yttrium tungsten boride (YWB4) in Pbam, temperature: 300, mass of: B, mass: 32.0 by Boltzmann equation in the hybrid HSE06, with B's mass set to 32 => proportion of lattice thermal conductivity due to interband phonon tunnelling at room temperature (Boltzmann transport, HSE06, modified mass for one element) 0.89 %, HSE06-BTE ratio of four-phonon to total scattering for heat-conducting modes at room temperature, with the mass of one atomic species altered 1.0 %, MFP above which phonons carry half of the heat at room temperature (HSE06 Boltzmann transport, mass of one element altered) 123.2 nm, lattice thermal conductivity along the a axis at room temperature from the Boltzmann transport equation using HSE06, with the mass of one element altered 23.42 W/(m K), b-axis lattice thermal conductivity κ_lat at room temperature with mass substitution on one element (HSE06, phonon BTE) 20.34 W/(m K), HSE06 phonon thermal conductivity in the c direction at room temperature from the Boltzmann transport equation with the mass of one atomic species changed 28.08 W/(m K)